Calculated properties

TiIr (Cmmm)
functional: GAM
remark: without LO-TO splitting
highest-frequency Γ mode without LO–TO splitting: 309 cm⁻¹

Mg$_{2}$InHf$_{3}$Ir$_{6}$ (Immm, #71)
functional: LDA
mean density of states in a window of roughly ±0.4 eV centred on E$_{F}$: 0.277 states/eV per atom

CuGeP$_{2}$ (I-42d, #122)
functional: r2SCAN
V/N: 18.6 Å3/atom

Li$_{2}$SOH$_{2}$ (Pmn2$_{1}$, #31)
functional: PBEsol
hole eff. mass (directional harmonic avg.): 0.845 m_e
Voigt–Reuss–Hill shear modulus: 11.68 GPa
VRH-averaged elastic modulus E: 31.29 GPa
alloy formation enthalpy from the Ama2 parent compounds LiOH and LiSH: 22.55 meV/atom
Poisson's ratio (Hill): 0.340
polycrystalline P-wave velocity: 5.405 km/s

Ba2Cu2Cd2S5 (C2/m), -1% uniaxial strain along [001]
functional: r2SCAN
maximum first-shell Cu–neighbour separation r$_{max}$: 2.293 Å
average strain perpendicular to the loading direction: 0.227 %

Sr$_{2}$BiI (R-3m, #166)
functional: vdW-DF-cx
remark: doubtful: it includes the strain energy of another functional's geometry
formation enthalpy: -1.53 eV per atom

ZrAuAl (P-6m2, #187)
functional: GAM
basal-plane ρλ: 19.11 10⁻¹⁶ Ω m²
c-axis resistivity–mean free path product: 9.231 10⁻¹⁶ Ω m²

Si$_{3}$C$_{2}$Sn (Cm, #8)
functional: optPBE-vdW
V/N: 16.3 Å3/atom

Ti$_{5}$NbRh$_{2}$ (P-4m2, #115)
functional: HSE12+SOC
calculated band gap: 0.00 eV

Zn$_{3}$CdAs$_{4}$O$_{14}$ (P1, #1)
functional: PBEsol
bulk elastic modulus: 106 GPa

HgSnAsSb (R3m, #160)
functional: PBEsol
mean density of states in a window of roughly ±0.2 eV centred on E$_{F}$: 0.119 states/eV per atom
Voigt–Reuss–Hill shear modulus: 15.96 GPa
VRH-averaged elastic modulus E: 42.87 GPa
c$_{11}$: 81.44 GPa
c$_{12}$: 44.15 GPa
c$_{13}$: 22.82 GPa

Sc2ZrTe4 (Cmmm)
functional: r2SCAN
density ρ: 5.818 g/cm^3
average nearest-neighbour interatomic distance: 2.906 Å
lattice constant a: 8.407 Å
cell parameter along the b axis: 11.54 Å
lattice parameter c: 4.068 Å
avg. NN distance at the Zr site (6 neighbors): 2.956 Å

KLuTe2 (R-3m)
functional: r2SCAN-L
V/N: 34.2 Å3/atom

Cs2MgPbTe4 (I-42m)
functional: r2SCAN
hole eff. mass (directional harmonic avg.): 0.588 m_e

Al$_{2}$SiS (I-42d, #122)
functional: PET-OMAD-S (machine-learned potential)
bulk elastic modulus: 66 GPa

TiNb$_{2}$Ru$_{3}$ (P4/mmm, #123)
functional: HSEsol
mean density of states in a window of roughly ±0.2 eV centred on E$_{F}$: 0.860 states/eV per atom